{"compound": "a-B₈₀N₂₀ (at.%, ρ = 2.949 g/cm³)", "method": "r2SCAN+rVV10", "remark": "a learned potential made the glass; the glass is under strong stress", "harmonic heat capacity (500 K) [J/(g K)]": 1.51, "harmonic heat capacity (600 K) [J/(g K)]": 1.67}
{"compound": "a-(In₂O₃)₀.₆₅₅(Ga₂O₃)₀.₁₆₄(ZnO)₀.₁₈₂", "method": "r2SCAN+rVV10", "remark": "a learned potential made the glass", "harmonic heat capacity (500 K) [J/(g K)]": 0.444, "harmonic heat capacity (600 K) [J/(g K)]": 0.457}
{"compound": "a-Ge₂₆Sb₃₅Se₃₉", "method": "r2SCAN+rVV10", "remark": "a learned potential made the glass", "harmonic heat capacity (100 K) [J/(g K)]": 0.199, "harmonic heat capacity (150 K) [J/(g K)]": 0.232, "harmonic heat capacity (200 K) [J/(g K)]": 0.247, "harmonic heat capacity (250 K) [J/(g K)]": 0.255, "harmonic heat capacity (300 K) [J/(g K)]": 0.259, "harmonic heat capacity (400 K) [J/(g K)]": 0.264}
{"compound": "a-Hf₀.₅₃Al₀.₄₇O₁.₂₈₄N₀.₃₂₁", "method": "r2SCAN+rVV10", "remark": "a learned potential made the glass", "harmonic heat capacity (500 K) [J/(g K)]": 0.425, "harmonic heat capacity (600 K) [J/(g K)]": 0.443}
{"compound": "a-(PbO)₀.₅₄₁(BaO)₀.₃₇₈(Bi₂O₃)₀.₀₈₁", "method": "r2SCAN+rVV10", "remark": "a learned potential made the glass", "harmonic heat capacity (500 K) [J/(g K)]": 0.247, "harmonic heat capacity (600 K) [J/(g K)]": 0.250}
{"compound": "amorphous In19Se81", "method": "r2SCAN+rVV10", "remark": "a learned potential made the glass", "harmonic heat capacity (500 K) [J/(g K)]": 0.287, "harmonic heat capacity (600 K) [J/(g K)]": 0.288}
{"compound": "amorphous Fe₅₉Co₉B₃₂ alloy", "method": "DFT-r2SCAN", "remark": "a learned potential made the glass", "harmonic heat capacity (100 K) [J/(g K)]": 0.223, "harmonic heat capacity (150 K) [J/(g K)]": 0.332, "harmonic heat capacity (200 K) [J/(g K)]": 0.405, "harmonic heat capacity (250 K) [J/(g K)]": 0.453, "harmonic heat capacity (300 K) [J/(g K)]": 0.487, "harmonic heat capacity (400 K) [J/(g K)]": 0.527}
{"compound": "amorphous Si84B16 oxynitride with 74% N", "method": "r2SCAN+rVV10", "remark": "a learned potential made the glass", "harmonic heat capacity (100 K) [J/(g K)]": 0.180, "harmonic heat capacity (150 K) [J/(g K)]": 0.333, "harmonic heat capacity (200 K) [J/(g K)]": 0.476, "harmonic heat capacity (250 K) [J/(g K)]": 0.602, "harmonic heat capacity (300 K) [J/(g K)]": 0.711, "harmonic heat capacity (400 K) [J/(g K)]": 0.879}
{"compound": "a-(HfO₂)₀.₄₈₄(ZrO₂)₀.₄₁₈(Y₂O₃)₀.₀₉₉", "method": "r2SCAN+rVV10", "remark": "a learned potential made the glass", "harmonic heat capacity (100 K) [J/(g K)]": 0.142, "harmonic heat capacity (150 K) [J/(g K)]": 0.217, "harmonic heat capacity (200 K) [J/(g K)]": 0.275, "harmonic heat capacity (250 K) [J/(g K)]": 0.317, "harmonic heat capacity (300 K) [J/(g K)]": 0.348, "harmonic heat capacity (400 K) [J/(g K)]": 0.387}
{"compound": "amorphous Hf71Al29 oxynitride with 10% N", "method": "r2SCAN+rVV10", "remark": "a learned potential made the glass", "harmonic heat capacity (100 K) [J/(g K)]": 0.120, "harmonic heat capacity (150 K) [J/(g K)]": 0.184, "harmonic heat capacity (200 K) [J/(g K)]": 0.237, "harmonic heat capacity (250 K) [J/(g K)]": 0.278, "harmonic heat capacity (300 K) [J/(g K)]": 0.309, "harmonic heat capacity (400 K) [J/(g K)]": 0.349}
{"compound": "a-Ag₂₅Sb₂₅Te₅₀ (at.%)", "method": "r2SCAN+rVV10", "remark": "a learned potential made the glass", "harmonic heat capacity (100 K) [J/(g K)]": 0.176, "harmonic heat capacity (150 K) [J/(g K)]": 0.191, "harmonic heat capacity (200 K) [J/(g K)]": 0.197, "harmonic heat capacity (250 K) [J/(g K)]": 0.200, "harmonic heat capacity (300 K) [J/(g K)]": 0.202, "harmonic heat capacity (400 K) [J/(g K)]": 0.203}
{"compound": "a-Ge₈Te₃₂Se₆₀", "method": "r2SCAN+rVV10", "remark": "a learned potential made the glass", "harmonic heat capacity (100 K) [J/(g K)]": 0.202, "harmonic heat capacity (150 K) [J/(g K)]": 0.231, "harmonic heat capacity (200 K) [J/(g K)]": 0.244, "harmonic heat capacity (250 K) [J/(g K)]": 0.251, "harmonic heat capacity (300 K) [J/(g K)]": 0.255, "harmonic heat capacity (400 K) [J/(g K)]": 0.259}
{"compound": "a-Zr₀.₆₇Y₀.₂₆Si₀.₀₇O₁.₀₁₄N₀.₅₇₁", "method": "r2SCAN+rVV10", "remark": "a learned potential made the glass", "harmonic heat capacity (500 K) [J/(g K)]": 0.521, "harmonic heat capacity (600 K) [J/(g K)]": 0.538}
{"compound": "a-(Ta₂O₅)₀.₁₉(ZrO₂)₀.₃₆₉(HfO₂)₀.₂₉₈(SiO₂)₀.₁₄₃", "method": "r2SCAN+rVV10", "remark": "a learned potential made the glass", "harmonic heat capacity (500 K) [J/(g K)]": 0.409, "harmonic heat capacity (600 K) [J/(g K)]": 0.424}
{"compound": "a-Si₁₁C₆₉O₇H₁₃ (ρ = 2.649 g/cm³)", "method": "r2SCAN+rVV10", "remark": "a learned potential made the glass", "harmonic heat capacity (100 K) [J/(g K)]": 0.148, "harmonic heat capacity (150 K) [J/(g K)]": 0.298, "harmonic heat capacity (200 K) [J/(g K)]": 0.457, "harmonic heat capacity (250 K) [J/(g K)]": 0.613, "harmonic heat capacity (300 K) [J/(g K)]": 0.760, "harmonic heat capacity (400 K) [J/(g K)]": 1.01}
{"compound": "a-Si₀.₇₂Ca₀.₁₇Y₀.₁₁O₁.₀₂₁N₀.₅₀₃", "method": "r2SCAN+rVV10", "remark": "a learned potential made the glass", "harmonic heat capacity (500 K) [J/(g K)]": 0.845, "harmonic heat capacity (600 K) [J/(g K)]": 0.895}